First-principles data

CaF8Mg2V (Cmmm, orthorhombic)
functional: r²SCAN+U
VB1–VB2 splitting in the spin channel of the VBM: 0.09 eV

sodium hydrogen difluoride (NaHF2) (Pnnm, orthorhombic)
functional: r2SCAN
stiffness coefficient c44: 8.7 GPa
stiffness coefficient c55: 16.1 GPa
stiffness coefficient c66: 20.5 GPa

Cu3KSe5Tm2 (Cmcm, orthorhombic)
functional: HSE06
remark: 4f levels left out
theoretical Eg^dir: 2.17 eV

Pd2Pt4Cu3 (P3m1)
functional: r2SCAN
palladium 4d occupation number per atom: 9.3
Pd 4d-band center vs. EF (occupied states): -2.60 eV
platinum 5d occupation number per atom: 9.0
Pt 5d-band center vs. EF (occupied states): -3.28 eV
copper 3d occupation number per atom: 9.8
Cu 3d-band center vs. EF (occupied states): -2.20 eV

Pt2MnSi (Cmcm)
functional: r2SCAN
ε2^inter(3 eV): 14
ε2^inter(5 eV): 10

AuIrPt2 (R-3m, rhombohedral), 193Ir Mössbauer resonance
functional: r2SCAN
isomer shift at Ir nuclei with respect to a metallic Ir absorber: -0.45 mm/s

Ca3LaCr2Ti2O12 (P1)
functional: r²SCAN+U shifted to the HSE06 gap
refractive index extrapolated to infinite wavelength: 2.69
electronic dielectric constant: 7.21
n(589 nm): 1.66
zero-frequency electronic birefringence Δn(0): 0.742
birefringence at a wavelength of 589 nm: 1.224
photon energy at which the direct absorption coefficient reaches 1 μm⁻¹: 1.49 eV

Ca2(O2)F2 (C2/m)
functional: r2SCAN
Ca-site Vzz: 1.65 ×10²¹ V/m²
EFG asymmetry (Ca): 0.14
absolute value of the nuclear quadrupole coupling constant of calcium: 1.62 MHz
position of the highest-frequency peak in the calcium NQR spectrum: 0.347 MHz
O-site Vzz: 30.1 ×10²¹ V/m²
EFG asymmetry (O): 0.06